Calculated properties

According to GGA-PBEsol, IrO₆Ru₂ (#164) (+1.6% (0001) biaxial strain) has a V/N of 9.5 Å³/atom.